Calculated properties

According to r2SCAN meta-GGA, InNZr₃ in No. 221 has a net magnetic moment μ of 0.00 μB per atom.